Computed values

Q: What does r2SCAN meta-GGA give for Fr3TeF8 (I-42m, No. 121)?
A: The average QTAIM charge of Fr is 0.94 e, the average QTAIM charge of Te is 3.15 e and the average QTAIM charge of F is -0.75 e.

Q: What does r2SCAN meta-GGA give for CdZn3S4 (P-43m, No. 215)?
A: The Cd-site Vzz is 0.00 ×10²¹ V/m², the Zn-site Vzz is -1.59 ×10²¹ V/m², the quadrupole asymmetry parameter for zinc is 0.00, the absolute value of the nuclear quadrupole coupling constant of zinc is 4.70 MHz, the Zn NQR frequency ν_NQR (highest line) is 1.41 MHz and the S-site Vzz is -1.75 ×10²¹ V/m².

Task: estimate the r2SCAN meta-GGA result for Fe9ZnSi2 (I4/mmm, No. 139).
Answer: calculated E_gap 0.00 eV

Q: What does r2SCAN+rVV10 give for PuSe2Br2 (P-1, No. 2)?
A: The effective density of states in the valence band at 300 K is 1.3e+21 cm^-3 and the splitting between the top valence band and the next same-spin band is 0.12 eV.